Computed values

With PBE, we obtain for a sheet of InTe (remark: without LO-TO splitting) an ω_max(Γ) of 194 1/cm.
With MACE-MPA-0 (machine-learned potential), we obtain for Au3Cu3Sn2 (Pmm2) (remark: without LO-TO splitting) an ω_max(Γ) of 181 1/cm.
With SevenNet-0 (machine-learned potential), we obtain for Sn2CGe (R3m) (remark: doubtful: it relaxed to a cell whose proportions differ from the given one's by over 8%; without LO-TO splitting) an ω_max(Γ) of 493 1/cm.
With SevenNet-l3i5+D3(BJ) (machine-learned potential), we obtain for ScNbCl8 (P2) (remark: without LO-TO splitting) an ω_max(Γ) of 406 1/cm.